DFT-LDA gives orthorhombic CuPtNi2Al2 in Amm2 (remark: doubtful: it includes the strain energy of another functional's geometry) a formation energy from the elements of -0.5 eV per atom. r2SCAN meta-GGA gives monoclinic RbCr5S8 in C2/m (+1.5% biaxial strain in the (001) plane, other dimensions held) a maximum local spin moment of 3.098 Bohr magnetons, a strain energy of 4.235 meV per atom and a mean in-plane stress σ∥ (positive = tensile) of 2.400 GPa. SevenNet-0 (machine-learned potential) gives tetragonal Ti6MnCo in I4/mmm (at 4.5 GPa) an average volume per atom of 15 A^3/atom. SCAN+rVV10 predicts that tetragonal CoIn3 in P42/mnm (+1.6% biaxial strain in the (100) plane) has an average DOS within approximately ±0.4 eV of the Fermi level of 0.435 states/eV per atom. HSE06 hybrid DFT gives rhombohedral Ti4IrNi3 in R-3m (remark: doubtful: it includes the strain energy of another functional's geometry) a formation energy from the elements of -0.5 eV per atom. HSE06 hybrid DFT predicts that cubic Sr4Ga6O12S in I-43m has a theoretical VBM–CBM gap of 3.8 eV. r2SCAN+D3(BJ) gives HfTiS4 in C2/m a formation energy from the elements of -1.7 eV per atom. r2SCAN+SOC predicts that orthorhombic Nb3CAs in Cmcm (on the lattice of V3CAs) has an average DOS within approximately ±0.2 eV of the Fermi level of 0.413 states/eV per atom. r2SCAN meta-GGA gives La3Ga in P4/mmm an elastic tensor component C13 of 26.49 GPa, an elastic tensor component C33 of 25.47 GPa, an elastic tensor component C44 of 26.87 GPa, a ν_VRH of 0.306, a vL (polycrystal) of 2.654 km/s and a transverse wave speed cT in a polycrystalline solid of 1.404 km/s. r2SCAN+rVV10 gives HfFePd6 in P4/mmm (-0.8% biaxial strain in the (001) plane) an average volume per atom of 15 A^3/atom. PET-OMAD-S (machine-learned potential) predicts that tetragonal BaMg2Au2 in I4/mmm has an average volume per atom of 24 A^3/atom. HSE06+D3(BJ) gives monoclinic KrF3 in P21/c a theoretical min. direct gap of 4.539 eV. DFT-LDA predicts that tetragonal BaCdAsF in P4/nmm (+1.5% uniaxial strain along [001]) has a direction-averaged hole mass mh (harmonic mean) of 0.338 m_e, a strain energy of 0.712 meV per atom and a uniaxial stress (tension positive) of 0.695 GPa. PBEsol+DMFT gives orthorhombic Fe2Pd5 in Immm a largest persistent d-electron local moment in the paramagnet of 2.901 Bohr magnetons and a highest instantaneous on-site magnetic moment of the d electrons of 3.025 Bohr magnetons. DFT (PBEsol) gives cubic Li3GaN2 in Ia-3 (-1% biaxial strain in the (110) plane) a theoretical min. direct gap of 2.545 eV. Experimentally, unstrained Li3GaN2 (cubic, Ia-3) has a band gap of 4.15 eV. MN12-SX predicts that Ga4TeS3 in P1 has a theoretical VBM–CBM gap of 1.9 eV.